Calculated properties

Calculations on Zn diffusion along the Σ11 [1$\bar{1}$0] symmetric tilt boundary with a (113) boundary plane in fcc Cu with RPBE (remark: the same calculation in r2SCAN missed its lab check) yield a relative energy of substitutional Zn, referenced to the most stable Zn state there of 0.00 eV, a relative stability of the Zn_Cu–V_Cu pair (energy above the most stable Zn state there) of 0.77 eV and an energy difference between the Zn interstitial or interstitialcy and the most stable state of Zn there of 1.77 eV.